When a free-standing (100) film of 7 cation layers cut from antipolar orthorhombic (Pbca) ZrO2 (indexed on a 10.1 × 5.3 × 5.1 Å cell, bare) is calculated with PBEsol on r2SCAN+rVV10 geometries (remark: not checked against measurements), the surface energy per unit area (mean of both faces) is 1.83 J/m^2, the E − E(bulk monoclinic P21/c) is 477.3 meV per cation, the E<sub>rel</sub> of the parent crystal (reference: bulk monoclinic P21/c) is 41.0 meV per cation and the absolute difference in E<sub>vac</sub> between the top and bottom surfaces is 0.13 eV. When MeOH adsorbed on hydroxylated monoclinic HfO2(-111), with 2.3 terminal OH and 2.3 bridging OH per nm² (coverage 0.76 per nm², intact) is calculated with RPA+rSE@PBEsol//r2SCAN+rVV10 (remark: not checked against measurements), the E<sub>ads</sub> (negative for stable adsorption) is -1.45 eV. When the reaction SiH3Cl* → SiH2Cl* + H* on Si-terminated CoSi2(111) precovered with 5.4 SiCl per nm² (1.12 nm² cell) is calculated with optB88-vdW//rev-vdW-DF2 (remark: the same calculation in rev-vdW-DF2 missed its lab check on clean surfaces' barriers; DFT didn't follow the whole path), the barrier height from the adsorbed reactant to the transition state is 0.79 eV and the transition-state energy relative to the separately adsorbed products is 1.18 eV. When a surface N atom (bonded to H and 3 Al; level with the adsorbate-free surface's top heavy atom) beside reacted HCOOH (split into CHO2 (on Al) and H (on N)) on pristine AlN(10-10) (coverage 1.08 per nm²) is calculated with r2SCAN on r2SCAN+rVV10 geometries (remark: other products may be lower), the net Bader charge of the nitrogen atom in the ground state is -2.04 e and the Bader charge on core-ionised N, counting the hole's positive charge is -1.61 e. We ran rev-vdW-DF2 on SiClN(C(CH<sub>3</sub>)(NCH<sub>3</sub>))(CH<sub>3</sub>) at the Si-terminated NiSi<sub>2</sub> (111) surface and found that its total net Bader charge summed over the adsorbate atoms is -0.23 e, its work function change upon adsorption at one adsorbate per 1.15 nm² is -1.26 eV and its highest-frequency harmonic mode of the adsorbate is 3070 cm⁻¹. When the splitting of a free GaOI molecule into neutral GaI and O fragments is calculated with r2SCAN-D4//ωB97X-D3(BJ) (remark: not checked against measurements), the D_0 is 3.42 eV. When the reaction Hf(MeCp)2Me(OMe) → C14H19HfO* + H* (by C-H scission; Hf(MeCp)2Me(OMe) = methoxo(methyl)bis(methylcyclopentadienyl)hafnium) at a full inhibitor layer of bis(dimethylamino)dimethylsilane (bound by SiMe2(NMe2)2 → SiC6H17N2* + ½ H2; 1.9 per nm²) on bare Ru(0001) (1.57 nm² cell) is calculated with r2SCAN+rVV10 (remark: not checked against measurements; the inhibitors move aside, over an unknown barrier), the E<sub>TS</sub> relative to the separated reactants is 0.84 eV, the transition-state energy relative to the adsorbed state is 1.66 eV, the ΔE‡ shift of the TS level by the inhibitor (inhibited − uninhibited, best site on each) is 3.16 eV and the reaction energy from the separated reactants to the adsorbed products is 0.05 eV. When Al in place of Hf at the head-to-tail 90° domain wall on (011) in polar orthorhombic (Pca21) Hf0.5Zr0.5O2 (a twin that exchanges b and c, by the operation (a,c,b), cations ordered in planes that alternate along a, charge -1, defect at (0, 0, 0) of the non-polar parent's cell, one defect per 75 Å² of wall) is calculated with r2SCAN on r2SCAN+rVV10 geometries (remark: not checked against measurements; the periodic cell distorts the wall's potential step; uncorrected for its images' field, which can attract the wall), the absolute energy difference between the two domains is 0.001 eV. When the gas-phase activation of CH<sub>4</sub> by Rh(acac)(CO) to give the oxidative-addition product RhH(acac)(CH<sub>3</sub>)(CO) (acac: acetylacetonate) is calculated with PBE0-D3(BJ)//ωB97X-D3(BJ) (remark: the same calculation in ωB97M-V missed its lab check on transition metals' reaction enthalpies; a species has a lower, rearranged form), the molar reaction enthalpy Δ<sub>r</sub>H at T = 298 K is -32.5 kJ/mol. When Ta(CH<sub>3</sub>)F<sub>4</sub>* dissociation to TaF<sub>4</sub>* + CH<sub>3</sub>* on Al<sub>3</sub>Ta(110)-Al is calculated with harmonic transition-state theory on r2SCAN+rVV10//rev-vdW-DF2 (remark: the same calculation in rev-vdW-DF2 missed its lab check on barriers), the log10 k<sub>f</sub>(200 °C) in s⁻¹ is 8.6, the log10 k<sub>f</sub>(300 °C) in s⁻¹ is 9.3, the log10 k<sub>f</sub>(400 °C) in s⁻¹ is 9.8 and the log10 k<sub>b</sub> (s⁻¹ per site, unit coverages) at 300 °C is 8.3. We ran r2SCAN+rVV10//rev-vdW-DF2 on an Al<sub>5</sub>W(10-11) slab (space group P6<sub>3</sub>22, no. 182) (outer planes as cut: Al/Al/Al/Al at depths of 0.0/0.3/0.6/0.9 Å, number 2 by rising energy of 2 such terminations, which differ deeper down) (remark: not checked against measurements) and found that its surface energy per unit area (at mid-range chemical potentials) is 1.89 J/m^2. When adsorbed HN(CH<sub>3</sub>)<sub>2</sub> on Si-terminated C54-TiSi<sub>2</sub>(111) is calculated with detailed balance with unit sticking on r2SCAN+rVV10//rev-vdW-DF2 (remark: the same calculation in rev-vdW-DF2 missed its lab check on binding energies), the log10 k<sub>des</sub> (s⁻¹) at 200 °C is 6.7, the log10 k<sub>des</sub> (s⁻¹) at 300 °C is 8.4 and the log10 k<sub>des</sub> (s⁻¹) at 400 °C is 9.5. When the gas-phase reaction TiH(OiPr)3 → Ti(OiPr)2 + iPrOH is calculated with r2SCAN-D4//PBE0-D3(BJ) (remark: not checked against measurements), the ΔH(298 K) of reaction is 300.1 kJ/mol. We ran harmonic transition-state theory on RPBE//rev-vdW-DF2 on splitting off of C from adsorbed COH, leaving adsorbed OH, on Si-terminated tetragonal MoSi<sub>2</sub>(112) (remark: the surface itself rearranges) and found that its log10 k<sub>b</sub> (s⁻¹ per site, unit coverages) at 300 °C is -6.3. We ran r2SCAN-D4//ωB97X-D3(BJ) on LuBr → Lu + Br (gas phase) (remark: not checked against measurements; includes a large, rough spin-orbit shift; an atom's spin-orbit lowering may be too small) and found that its D_0 is 4.79 eV. We ran r2SCAN ΔSCF on r2SCAN+rVV10 geometries on a C atom (bonded to 3 H and N; one of 2 alike) of intact adsorbed HNMe2 on bare (100)-oriented silicon surface with asymmetric dimers in a primitive (2×2) pattern (coverage 0.85 per nm²) and found that its C 1s XPS binding energy referred to the vacuum level of the surface before adsorption and calibrated to a single measured peak is 291.51 eV. When O absorbed interstitially just under the Si-terminated (112) surface of WSi<sub>2</sub> (tetragonal) (the most weakly bound atom of an adsorbed layer of 4.8 O atoms/nm² (4 per cell), with the others left on the surface, most stable site up to 2.15 Å deep) is calculated with rev-vdW-DF2, the O height above the topmost atoms of the clean surface is -1.03 Å, the O–Si nearest-neighbour distance is 1.69 Å, the shortest distance from this oxygen atom to another oxygen atom of the layer is 2.41 Å and the Bader charge of the oxygen atom is -1.63 e. When a Zn atom (bonded to 4 O; 2.18 Å from the defect) at interstitial H (charge +1; as a hydroxyl; nearest metals Zn at 2.2 Å, Zn at 2.3 Å, In at 2.7 Å, In at 2.7 Å and In at 2.8 Å) in amorphous In-Ga-Zn oxide (In:Ga:Zn = 4:1:1) is calculated with r2SCAN meta-GGA (remark: such values missed their lab check; a learned potential made the glass; includes a lasting rearrangement of the glass), the ⁶⁷Zn quadrupolar coupling constant C_Q is 18.2 MHz and the asymmetry η<sub>Q</sub> of the quadrupole coupling tensor is 0.77. We ran scalar-relativistic r2SCAN on a pair of neutral V and Ga atoms in vacuum (lowest electronic state found, head-on collision, by centre-of-mass energy) (remark: not checked against measurements; r2SCAN's free V atom has a configuration that isn't the lowest in CCSD(T)) and found that its minimum approach distance at an energy of 1 eV is 1.852 Å, its minimum approach distance at an energy of 3 eV is 1.734 Å, its minimum approach distance at an energy of 10 eV is 1.509 Å, its minimum approach distance at an energy of 30 eV is 1.257 Å and its minimum approach distance at an energy of 100 eV is 0.987 Å. When a Cl atom (bonded to 3 Mo of the surface) of reacted BCl3 (split into BCl2 (on Mo and O) and Cl (on Mo)) on Mo(110), with half a layer of O in threefold hollows (2×1) (coverage 0.89 per nm²) is calculated with r2SCAN+rVV10 (remark: other products may be lower), the shortest Cl–Mo bond length to the surface is 2.48 Å, the maximum Cl–Mo bond distance to the substrate is 2.66 Å and the vertical distance above the highest heavy atom of the adsorbate-free surface is 0.8 Å. We ran rev-vdW-DF2//r2SCAN+rVV10 on the reaction O-H* + HfCp2Cl2 → O-Hf(C5H5)Cl2* + CpH (HfCp2Cl2 = dichlorobis(cyclopentadienyl)hafnium) on amorphous Al<sub>2</sub>O<sub>3</sub> with 7.2 OH/nm² (1.11 nm² cell) (remark: r2SCAN+rVV10 missed its lab check on barriers; one patch of a glass that a learned potential made; the slab has a lower form) and found that its transition-state energy relative to the adsorbed state is 0.87 eV and its E<sub>TS</sub> relative to the separated reactants is -0.32 eV. We ran r2SCAN+rVV10 on the reaction As-As + H2O → As-OH + H-As of one molecule with one As-As bond in vitreous As<sub>2</sub>Se<sub>3</sub> (at one 2.57 Å bond picked for a low transition state and for a low product, with the attacked As bonded to 2 Se and 1 As, and the leaving As to 2 Se and 1 As at angles of 97° and 98° to the bond, at the transition state) (remark: a learned potential made the glass; a higher saddle may lie on the way) and found that its imaginary frequency (rest of the glass fixed) is 356 cm⁻¹, its As(attacked)–As(leaving) distance is 4.38 Å, its r(As_attacked–O_molecule) is 2.01 Å, its distance between the O of the molecule and the transferred H is 1.17 Å and its separation between the departing arsenic and the hydrogen being transferred is 1.86 Å. When Hf<sub>0.5</sub>Zr<sub>0.5</sub>O<sub>2</sub>:Sc (6.25 cat%) in the monoclinic P21/c phase with compensating V_O on 1.56% of sites (clamped to the polar phase's (001) plane at -3% biaxial strain, in its own lowest orientation, one quasi-random Hf15Zr15Sc2O63 cell) is calculated with DFT (PBEsol) (remark: not checked against measurements), the energy relative to the polar o-phase (Pca2_1) film is -42.9 meV per formula unit. We ran PBEsol (partly with r2SCAN force constants) + T-matrix and Boltzmann transport on Si-site Cr (Cr<sub>Si</sub>) in zinc-blende silicon carbide (charge +2, no free-carrier scattering, 1e20 defects/cm³) (remark: the same calculation in r2SCAN missed its lab check on dopants that give free carriers; the defect's scattering is probably a little low; may not be converged in the phonon mesh; from a small supercell, whose images affect the defect strongly) and found that its LTC at 300 K with the defect modelled solely by changes in interatomic force constants is 321 W/(m K). We ran ωB97M-V//ωB97X-D3(BJ) on gaseous GaClBr2 (name: dibromochlorogallium) (remark: not checked against measurements) and found that its adiabatic ionization energy is 10.51 eV, its electron affinity at the fixed neutral geometry is 0.64 eV, its AEA is 2.00 eV and its vertical detachment energy of the anion is 3.21 eV. We ran PBEsol on rescaled r2SCAN geometries on an unsupported (111) film with a thickness of 0.67 nm, made of iridium (space group Fm-3m, no. 225) (3 atomic layers, with 7.8 H atoms/nm² adsorbed in an ordered layer on the top face, 300 K, current along [10-1]) (remark: not checked against measurements) and found that its ballistic conductance per unit width is 12.9 G₀/nm, its ballistic conductance per unit cross-sectional area is 1.50 ×10¹⁵ S/m², its (G<sub>bal</sub>/A)/(G<sub>bal</sub>/A)_bulk is 0.736, its σ/σ<sub>bulk</sub> (same constant τ) is 0.573 and its ballistic conductance normalized to the clean-film value in the same crystallographic direction is 0.705. We ran transition-state theory on HSE06-D3(BJ)//r2SCAN+rVV10 on the reaction Ru(tmm)(CO)3 → RuC7H6O3* (in which the surface's Si-N bond parts; Ru(tmm)(CO)3 = tricarbonyl(trimethylenemethane)ruthenium) on amorphous Si<sub>3</sub>N<sub>4</sub> functionalized with fluorine at 4.3 atoms/nm² and NH at 4.3 groups/nm² (1.16 nm² cell, gas at 10 Pa) (remark: r2SCAN+rVV10 missed its lab check on sticking probabilities; its edge-sharing tetrahedra may be unusually reactive; one patch of a glass that a learned potential made; the product can fall back, so it assumes a further step that takes 1 s; the slab has a lower form; with estimated vibrations) and found that its log₁₀ of the net reaction rate per surface site (s⁻¹) at 150 °C, side reactions ignored is -16.6, its log₁₀ of the net reaction rate per surface site (s⁻¹) at 250 °C, side reactions ignored is -13.6, its log₁₀ of the net reaction rate per surface site (s⁻¹) at 350 °C, side reactions ignored is -12.2 and its log₁₀ of the net reaction rate per surface site (s⁻¹) at 450 °C, side reactions ignored is -12.2. When an In atom (neighbours O at 2.11, 2.12, 2.18 and 2.47 Å; H at 1.76 Å; nearest metal Zn at 3.30 Å; 1.76 Å from the defect) at an O vacancy holding two H (charge 0; as two H on metals; the missing O was bonded to 1 In, 1 Ga and 2 Zn; nearest metals Ga at 1.9 Å, Zn at 2.2 Å, In at 2.4 Å, Zn at 2.5 Å and Ga at 3.5 Å) in amorphous phase of InGaZnO<sub>4</sub> (3 K/ps quench) is calculated with r2SCAN ΔSCF (remark: not checked against measurements; a learned potential made the glass), the In 3d core-level shift (CLS) from the mean In binding energy in the pristine film is -0.04 eV. We ran HSE06 hybrid DFT on La,Ge-codoped m-Hf<sub>0.5</sub>Zr<sub>0.5</sub>O<sub>2</sub> (P21/c), 12.5% La and 6.25% Ge per cation site, compensating V_O on 3.12% of O sites (stress-free, one quasi-random Hf13Zr13La4Ge2O62 cell) (remark: not checked against measurements) and found that its smallest of the three pseudocubic lattice parameters is 5.188 Å, its intermediate axis length of the pseudocubic unit cell is 5.202 Å and its long-axis lattice parameter of the pseudocubic cell is 5.345 Å. When an isolated pair of neutral Be atoms (lowest electronic state found, spin-unrestricted) is calculated with scalar-relativistic r2SCAN, the twice the total spin projection (2S_z) at 0.6 Å is 2, the twice the total spin projection (2S_z) at 0.7 Å is 2, the twice the total spin projection (2S_z) at 0.8 Å is 2, the twice the total spin projection (2S_z) at 0.9 Å is 2, the twice the total spin projection (2S_z) at 1 Å is 2 and the twice the total spin projection (2S_z) at 1.1 Å is 2. When C in place of one Pd atom 3.9 Å below the Pd(100) surface (C relaxes off the site) is calculated with r2SCAN+rVV10 on rescaled rev-vdW-DF2 geometries (remark: the same calculation in rev-vdW-DF2 missed its lab check on pure metals), the substitution energy of C for Pd (C referenced to gas-phase CH<sub>4</sub> minus 2 H<sub>2</sub>, Pd to solid Pd) is 2.53 eV. We ran r2SCAN meta-GGA on polar orthorhombic (Pca21) ZrO2 with Mg on 3.12% of the cation sites and compensating vacancies on 1.56% of the O sites ((001) film at +2% biaxial strain, one quasi-random Zr31MgO63 cell, single domain, axis 1 the long one and 3 along the polarization as counted from fluorite) (remark: not checked against measurements) and found that its piezoelectric stress constant e33 is -1.95 C/m², its piezoelectric stress constant e31 is -3.21 C/m², its piezoelectric stress constant e32 is -2.17 C/m², its piezoelectric stress constant e15 is -0.58 C/m² and its piezoelectric stress constant e24 is 0.52 C/m².